r²SCAN+rVV10 run on BaTiO₃ (perovskite, 8 f.u. cell, 1 Ca in place of Ba), under stress-free conditions (remark: not checked against measurements) finished: total energy relative to the perovskite end members (0.875 BaTiO₃ + 0.125 CaTiO₃) = 65 meV per formula unit